Cu-Hg-Al compound CuHgAl₄ [No. 123] by RPA@r2SCAN (remark: doubtful: the cell and its end members may not have kept one structure) => HgAl₂–CuAl₂ mixing energy (Fm-3m endmembers as reference) -3.694 meV/atom